Compound & Space group & Method & Remark & Result \\
\hline
Zn2Rb2OSeS & No. 8 & DFT (PBEsol) & - & hole mass (harmonic mean over directions) 0.652 m_e; shear modulus (Hill average) 19.59 GPa; Young's modulus (Hill average) 48.84 GPa; highest zone-centre vibration of the computed cell 637.2 cm⁻¹; energy of mixing from Rb2Zn2OS2 and Rb2Zn2OSe2 in the C2/m structure 4.316 meV/atom; Poisson's ratio (Hill average) 0.246 \\
CdZnBeS2Se & No. 4 & r2SCAN meta-GGA & - & hole mass (harmonic mean over directions) 0.432 m_e; highest zone-centre vibration of the computed cell 539.9 cm⁻¹; energy of mixing from Be2CdS2Se and Zn2CdS2Se in the Cmc21 structure 2.780 meV/atom \\
IrZrLiSi & No. 216 & r2SCAN meta-GGA & - & hole mass (harmonic mean over directions) 0.652 m_e \\
Sn2SrBr5Cl & No. 8 & DFT (PBEsol) & doubtful & hole mass (harmonic mean over directions) 1.694 m_e \\
Pb2HgCl4 & No. 12 & DFT (PBEsol) & - & hole mass (harmonic mean over directions) 0.480 m_e; shear modulus (Hill average) 4.46 GPa; Young's modulus (Hill average) 11.62 GPa; Poisson's ratio (Hill average) 0.303; longitudinal speed of sound in a polycrystal 1.740 km/s \\
AuKCsSb & No. 11 & r2SCAN meta-GGA & - & hole mass (harmonic mean over directions) 1.297 m_e; highest zone-centre vibration of the computed cell 176.5 cm⁻¹ \\
rubidium cyanamide & No. 12 & optB86b-vdW & doubtful & hole mass (harmonic mean over directions) 2.466 m_e \\
ordered Cs0.5Li0.5CuBr2 & No. 23 & DFT-LDA & - & hole mass (harmonic mean over directions) 1.633 m_e \\
ordered Cd0.25Zn0.75O & No. 160 & r2SCAN meta-GGA & - & hole mass (harmonic mean over directions) 0.422 m_e \\
InPdTiLi & No. 216 & SCAN & - & hole mass (harmonic mean over directions) 0.902 m_e \\
Zn2CdBeSe4 & No. 25 & DFT (PBEsol) & - & hole mass (harmonic mean over directions) 0.256 m_e; shear modulus (Hill average) 27.47 GPa; Young's modulus (Hill average) 72.15 GPa; Poisson's ratio (Hill average) 0.313; longitudinal speed of sound in a polycrystal 4.360 km/s \\
KIBr2 & No. 166 & DFT (PBEsol) & doubtful & hole mass (harmonic mean over directions) 1.837 m_e \\
Zn7S6Se & No. 160 & DFT (PBEsol) & - & hole mass (harmonic mean over directions) 0.409 m_e; shear modulus (Hill average) 33.75 GPa; Young's modulus (Hill average) 88.27 GPa; elastic constant C11 130.3 GPa; elastic constant C12 53.80 GPa \\
Hf3SeS4Te & No. 1 & rVV10 & - & hole mass (harmonic mean over directions) 0.423 m_e; shear modulus (Hill average) 21.34 GPa; Young's modulus (Hill average) 52.71 GPa; highest zone-centre vibration of the computed cell 301.2 cm⁻¹; energy of mixing from Hf3Se5Te and Hf3S5Te in the R3 structure 0.262 meV/atom; Poisson's ratio (Hill average) 0.235 \\
Sc3LaSe4O4 & No. 5 & r2SCAN meta-GGA & - & hole mass (harmonic mean over directions) 0.423 m_e; highest zone-centre vibration of the computed cell 567.4 cm⁻¹ \\
AgSr2LiAs2 & No. 187 & DFT (PBEsol) & doubtful: the gap is so narrow that the bands may be inverted & hole mass (harmonic mean over directions) 0.060 m_e \\
HfZnMgO4 & No. 74 & DFT (PBEsol) & doubtful: two programs disagree under PBEsol & hole mass (harmonic mean over directions) 1.241 m_e \\
ZnMgCdSSe2 & No. 9 & r²SCAN+D4 & - & hole mass (harmonic mean over directions) 0.412 m_e; energy of mixing from CdZn2SSe2 and CdMg2SSe2 in the Imm2 structure 5.484 meV/atom \\
LaNa2KI6 & No. 146 & TASK & doubtful & hole mass (harmonic mean over directions) 4.533 m_e \\
SnZr2S2Se4 & C2 & r²SCAN+D3(BJ) & - & hole mass (harmonic mean over directions) 0.635 m_e \\
Zn2AsBr & No. 115 & r2SCAN meta-GGA & doubtful & hole mass (harmonic mean over directions) 0.422 m_e \\
ordered LaOBr0.25Cl0.25I0.5 & No. 107 & DFT (PBEsol) & doubtful: it relaxed to a cell whose proportions differ from the given one's by over 8% & hole mass (harmonic mean over directions) 0.708 m_e; shear modulus (Hill average) 25.15 GPa; Young's modulus (Hill average) 60.83 GPa; highest zone-centre vibration of the computed cell 528.9 cm⁻¹; energy of mixing from La2O2ClI and La2O2BrI in the P4mm structure 2.009 meV/atom; Poisson's ratio (Hill average) 0.210 \\
RuTaLiSi & No. 216 & SCAN & - & hole mass (harmonic mean over directions) 0.581 m_e \\
ZnCa2O2Br2 & No. 12 & r2SCAN meta-GGA & - & hole mass (harmonic mean over directions) 1.348 m_e \\